{"formula": "orthorhombic CuHgInTe3", "sg": "#20", "xc": "Boltzmann equation in r²SCAN", "share of the lattice thermal conductivity that is tunnelling between modes at 300 K by the Boltzmann equation in r2SCAN [%]": 5.71, "mean width of the phonons, as a share of their frequency, in r2SCAN at 300 K [%]": 3.2}
{"formula": "cubic Ti3Co2Cd", "sg": "#227", "xc": "r²SCAN, at 300 K with vibrations", "volume at 300 K with vibrations by r2SCAN [Å³ per atom]": 15.29}
{"formula": "perovskite sodium metaantimonate", "xc": "r2SCAN meta-GGA", "shear modulus [GPa]": 107, "Young's modulus [GPa]": 259}
{"formula": "Ruddlesden–Popper BaLa2In2O7", "xc": "HSE06 hybrid DFT", "calculated least direct gap [eV]": 4.10, "calculated band gap with spin-orbit coupling [eV]": 4.10, "density [g/cm³]": 6.89, "energy above competing phases [meV/atom]": -1}
{"formula": "orthorhombic Mg2OS", "sg": "#59", "xc": "r2SCAN meta-GGA", "net magnetic moment [μB per atom]": 0.00}
{"formula": "trigonal Ta4GeSi7", "sg": "#153", "xc": "r²SCAN, harmonic", "lowest optical phonon at Γ (negative if imaginary) by r2SCAN [cm⁻¹]": 107, "highest phonon at Γ without the LO shift by r2SCAN [cm⁻¹]": 412, "lowest phonon among the waves that double the cell (negative if imaginary) by r2SCAN [cm⁻¹]": 72, "most imaginary phonon (negative, or 0 if there is none) by r2SCAN [cm⁻¹]": 0, "top of the phonon spectrum by r2SCAN [cm⁻¹]": 412, "mean phonon frequency by r2SCAN [cm⁻¹]": 247}
{"formula": "rhombohedral HfTa2MoC4", "sg": "#166", "xc": "r2SCAN meta-GGA", "formation energy [eV per atom]": -0.59}
{"formula": "hexagonal LiVMo2Se6", "sg": "#193", "xc": "HSE06 hybrid DFT", "calculated least direct gap [eV]": 1.37}
{"formula": "trigonal Pb3Te2Se", "sg": "#164", "case": "(01-11)-oriented surface", "xc": "r²SCAN+rVV10", "surface energy [J/m²]": 0.42}
{"formula": "monoclinic Rb11Ag3O5", "sg": "#12", "xc": "r²SCAN+rVV10", "contrast of the reflectance between polarisations at 633 nm [points]": 8}
{"formula": "rhombohedral Ge2TeSe", "sg": "#160", "xc": "r²SCAN+rVV10", "density [g/cm³]": 5.84, "energy above competing phases [meV/atom]": 53, "cohesive energy [eV/atom]": 3.43}
{"formula": "monoclinic Cu3O2(BO3)", "sg": "#14", "xc": "r²SCAN+U", "bulk modulus [GPa]": 79}
{"formula": "In5SbTe4", "sg": "I4/mmm", "case": "(001) surface", "xc": "r²SCAN+rVV10", "surface energy [J/m²]": 0.41}
{"formula": "orthorhombic TlTaWO6", "sg": "#46", "xc": "r2SCAN meta-GGA", "bulk modulus [GPa]": 97}
{"formula": "CuInHfS3", "sg": "Cmcm", "case": "temperature: 900, bands: hse06, carriers: electrons, doping: 19", "xc": "AMSET without the carriers' screening of phonons (r²SCAN's bands fitted to HSE06's, with spin-orbit coupling)", "Seebeck coefficient with 10¹⁹ electrons per cm³ at 900 K by AMSET [μV/K]": -564, "peak power factor with electrons at 900 K by AMSET [μW/(cm K²)]": 17.8, "peak power factor with electrons at 900 K by AMSET along the best axis [μW/(cm K²)]": 48.9, "ratio of the best axis's peak power factor with electrons at 900 K by AMSET to the worst axis's at that doping": 41.4, "peak figure of merit with electrons at 900 K for an assumed lattice": 0.99}
{"formula": "monoclinic Be4Al7CrO16", "sg": "#6", "xc": "r²SCAN+U", "remark": "without LO-TO splitting", "highest zone-center phonon frequency [cm⁻¹]": 966}
{"formula": "layered lithium niobite", "xc": "r²SCAN+rVV10", "shear modulus [GPa]": 116, "Young's modulus [GPa]": 284}
{"formula": "Li2CaAg4", "sg": "I4/mmm", "xc": "phonons alone in r²SCAN, at 300 K", "mean free path of electrons at 300 K [nm]": 16.7}
{"formula": "rhombohedral NiPd2Sn4", "sg": "#166", "xc": "r2SCAN meta-GGA", "density [g/cm³]": 8.76, "energy above competing phases [meV/atom]": 34, "cohesive energy [eV/atom]": 4.01, "states at Fermi level [per eV per atom]": 0.34}
{"formula": "trigonal BiRh3S6", "sg": "#163", "case": "temperature: 900, bands: hse06, carriers: holes, doping: 19", "xc": "r²SCAN's bands fitted to HSE06's (with spin-orbit coupling)", "band gap of the bands used, in HSE06 with spin-orbit coupling [eV]": 0.73}
{"formula": "orthorhombic Rb2KAg9Au6", "sg": "#62", "xc": "r2SCAN meta-GGA", "volume [Å³ per atom]": 23.9}
{"formula": "tetragonal ZnBeS2", "sg": "#115", "case": "temperature: 300, grain: 20, mass of: Be, mass: 65.4", "xc": "Boltzmann equation in r²SCAN, with Be's mass set to 65.4", "mean lattice thermal conductivity at 300 K by the Boltzmann equation in r2SCAN, with one element's mass changed [W/(m K)]": 25.57, "lattice thermal conductivity in its best direction at 300 K by the Boltzmann equation in r2SCAN, with one element's mass changed [W/(m K)]": 26.80, "lattice thermal conductivity in its worst direction at 300 K by the Boltzmann equation in r2SCAN, with one element's mass changed [W/(m K)]": 23.11, "ratio of the best direction's lattice thermal conductivity to the worst's at 300 K by the Boltzmann equation in r2SCAN, with one element's mass changed": 1.16, "mean lattice thermal conductivity with one isotope of each element at 300 K by the Boltzmann equation in r2SCAN, with one element's mass changed [W/(m K)]": 26.32, "mean width of the phonons, as a share of their frequency, at 300 K by the Boltzmann equation in r2SCAN, with one element's mass changed [%]": 1.26}
{"formula": "trigonal Ca2PbS3", "sg": "#164", "xc": "r²SCAN+rVV10", "mean mass of the heavier carrier [mₑ]": 0.56}
{"formula": "ZnWN2", "sg": "R3m", "xc": "HSE06 hybrid DFT", "calculated band gap [eV]": 0.45}
{"formula": "rhombohedral KYO2", "sg": "#166", "xc": "r²SCAN+U", "shear modulus [GPa]": 54.9, "Young's modulus [GPa]": 137}
{"formula": "AgInTe2", "sg": "R3m", "case": "temperature: 300, bands: hse06, doping: 20", "xc": "Boltzmann transport at a constant relaxation time (r²SCAN's bands fitted to HSE06's, with spin-orbit coupling)", "Seebeck coefficient with 10²⁰ holes per cm³ at 300 K from the bands alone [μV/K]": 78, "conductivity mass with 10²⁰ holes per cm³ at 300 K [mₑ]": 0.40, "complexity factor with 10²⁰ holes per cm³ at 300 K": 2.1}
{"formula": "TaMo", "sg": "Imma", "xc": "r2SCAN meta-GGA", "root-mean-square Fermi velocity [10⁵ m/s]": 7.10, "plasma frequency along a [eV]": 7.06, "plasma frequency along b [eV]": 6.85, "plasma frequency along c [eV]": 5.62}
{"formula": "orthorhombic mercury polonide (HgPo)", "sg": "#58", "xc": "r²SCAN+rVV10", "density [g/cm³]": 9.57, "cohesive energy [eV/atom]": 1.63, "states at Fermi level [per eV per atom]": 0.018, "measured": "HgPo (halite type, Fm-3m): density 11.1 g/cm³"}
{"formula": "tetragonal Ti4Ge3SiO16", "sg": "#111", "case": "(111)-oriented surface", "xc": "r2SCAN meta-GGA", "surface energy [J/m²]": 0.89}
{"formula": "monoclinic InGa3N4", "sg": "#8", "xc": "r²SCAN's bands fitted to HSE06's (with spin-orbit coupling)", "band gap of the bands used, in HSE06 with spin-orbit coupling [eV]": 2.19}
{"formula": "trigonal Ni2Be3Si", "sg": "#156", "xc": "r2SCAN meta-GGA", "volume [Å³ per atom]": 9.2}
{"formula": "tetragonal Sr2ZnN2", "sg": "#139", "case": "temperature: 300", "xc": "Boltzmann equation in PET-MAD, on a structure that the potential relaxed and DFT didn't", "mean lattice thermal conductivity at 300 K by the Boltzmann equation in a learned potential [W/(m K)]": 5.68, "lattice thermal conductivity in its best direction at 300 K by the Boltzmann equation in a learned potential [W/(m K)]": 6.16, "lattice thermal conductivity in its worst direction at 300 K by the Boltzmann equation in a learned potential [W/(m K)]": 5.44, "ratio of the best direction's lattice thermal conductivity to the worst's at 300 K by the Boltzmann equation in a learned potential": 1.13, "mean lattice thermal conductivity with one isotope of each element at 300 K by the Boltzmann equation in a learned potential [W/(m K)]": 5.80, "mean width of the phonons, as a share of their frequency, at 300 K by the Boltzmann equation in a learned potential [%]": 2.40}